* In$_4$AlAsSb$_4$ [R3m]: r²SCAN formation energy -0.3 eV/atom
* LaY3 [Pm-3m]: GGA-PBEsol longitudinal speed of sound in a polycrystal 3.503 km/s, transverse speed of sound in a polycrystal 1.924 km/s, elastic Debye temperature 201.4 K
* SiGe$_7$ [P$\bar{4}$m2], -2% uniaxial strain along [110]: HSE lattice constant a 3.971 Å, lattice constant c 11.34 Å, density 4.986 g/cm³, mean distance to the nearest neighbour 2.434 Å, shortest distance from Ge to its first shell of neighbours 2.412 Å, longest distance from Ge to its first shell of neighbours 2.450 Å
* NaHS [P21/m]: HSE (remark: without LO-TO splitting) highest zone-center phonon 2663 cm-1
* Cu$_2$Pt [Fd$\bar{3}$m]: WC density of states within about 0.2 eV of the Fermi level 0.346 states/eV per atom
* Ti$_2$AgAl$_3$ [Cmmm], +1.5% biaxial strain in the (010) plane: HSE (remark: without LO-TO splitting) highest zone-center phonon 321 cm-1
* Sc$_5$Co$_4$Ni [P4/mmm], +2.4% uniaxial strain along [100], other dimensions held: HISS magnetic moment 0.2 μB/atom
* HfTa2O7 [Pa-3]: PET-OMAD-S+D3(BJ) (machine-learned potential) shear modulus (Hill average) 24.64 GPa, Young's modulus (Hill average) 62.44 GPa, elastic constant C11 90.59 GPa, elastic constant C12 21.75 GPa, elastic constant C44 19.65 GPa, Poisson's ratio (Hill average) 0.267
* CsRbHOI [Cm]: GGA-PBEsol volume 31 Å³/atom
* Cu$_3$ZnGa$_2$ [P4/mmm], on the lattice of Ir3ZnGa2: SCAN density of states within about 0.2 eV of the Fermi level 0.230 states/eV per atom
* GeSn$_9$ [R3m], +3% biaxial strain in the (0001) plane: SCAN density of states within about 0.2 eV of the Fermi level 0.112 states/eV per atom
* YCo$_2$BGe [I4mm]: MACE-MPA-0 (machine-learned potential) elastic constant C44 82.25 GPa, Poisson's ratio (Hill average) 0.249, longitudinal speed of sound in a polycrystal 5.502 km/s, transverse speed of sound in a polycrystal 3.182 km/s, elastic Debye temperature 439.1 K
* scheelite-type yttrium orthovanadate: HSE03 theoretical smallest direct gap 4.052 eV [expt.: YVO4 (I41/amd): optical gap = 4.0 eV (approximate absorption edge)]
* KNO3 [R3m]: r²SCAN formation energy -1.1 eV/atom [expt.: KNO3 (niter, Pnma): formation enthalpy = -117.76 kcal/mol, or -1.0213 eV/atom (298 K)]
* Cu$_4$In$_3$AuSn$_4$ [I$\bar{4}$2m]: SevenNet-0 (machine-learned potential) formation energy 0.0 eV/atom
* KTaF6 [R-3m]: GGA-PBEsol (remark: without LO-TO splitting) highest zone-center phonon 679 cm-1